First-principles data

According to PBE, Be4Se3S (space group P-43m) has a largest normal-mode wavenumber at the simulation cell's Brillouin-zone center of 612.6 cm^-1 and a mixing enthalpy with respect to F-43m BeSe and F-43m BeS of 11.61 meV atom⁻¹.